Simulation summary

Q: What does DFT (LDA) give for a (110) slab of tetragonal silicon disulfide (space group I$\bar{4}$2d, no. 122) (t$_{film}$ = 9.5 Å)?
A: The electron affinity (EA) is 4.5 eV.

Task: estimate the DFT (LDA) result for CsCl-type LaHg.
Answer: D(E) averaged from about 0.2 eV below to about 0.2 eV above E$_{F}$ 1.411 states/eV per atom and mean carrier speed at the Fermi energy 3.337 10⁵ m/s

Q: What does DFT-PBEsol give for Sb substituting for Si (Sb$_{Si}$) in silicon dioxide (space group P6$_{3}$22, no. 182) (doped with 25% antimony)?
A: The total spin moment per cell is 0.995 μ_B and the maximum local spin moment is 0.133 μ_B.

Q: What does PW91 give for a (100) slab of C1 Pb3 Si2 (space group I$\bar{4}$m2, no. 119) (t$_{film}$ = 4.1 Å)?
A: The theoretical VBM–CBM gap is 0.0 eV.

Q: What does DFT (LDA) give for the (11-20) surface of InAlAsSb (space group R3m) (8.8 Å film) (remark: doubtful: it includes the strain energy of another functional's geometry)?
A: The surface energy is 0.6 J m⁻².

Task: estimate the DFT-PBEsol result for a (11$\bar{2}$0) slab of Mo1 Nb1 W1 (space group P3m1, no. 156) (t$_{film}$ = 11.2 Å).
Answer: work function φ 4.6 eV

Q: What does DFT-PBEsol give for a (111) slab of S3 Te1 (space group Im$\bar{3}$m, no. 229) (t$_{film}$ = 8.0 Å)?
A: The D(E) averaged from about 0.2 eV below to about 0.2 eV above E$_{F}$ is 0.696 states/eV per atom.

Task: estimate the DFT-PBEsol result for a (110) slab of zinc-blende cadmium selenide (space group F$\bar{4}$3m, no. 216) (t$_{film}$ = 8.7 Å) (remark: doubtful: it includes the strain energy of another functional's geometry).
Answer: surface energy 0.3 J m⁻²

Task: estimate the DFT-PBE result for the (110) surface of zinc-blende SiGe (space group F-43m) (15.9 Å film, hydrogen-capped).
Answer: electron affinity (EA) 3.6 eV

Task: estimate the SevenNet-l3i5 (machine-learned potential) result for ordered Sn$_{0.5}$Si$_{0.5}$C (space group Cm, no. 8).
Answer: formation enthalpy 0.3 eV/atom

Q: What does r²SCAN+rVV10 give for a neutral B vacancy (V$_{B}$) in B1 Mg6 N1 Zn2 (space group P4/mmm, no. 123) (40-atom supercell, referenced to the pure elements)?
A: The E$_{f}$ is -1.9 eV.

Task: estimate the optB88-vdW result for a (010) slab of Cr1 N4 Ti3 (space group C2/m, no. 12) (t$_{film}$ = 7.4 Å) (remark: doubtful: it includes the strain energy of another functional's geometry).
Answer: surface energy 2.9 J m⁻²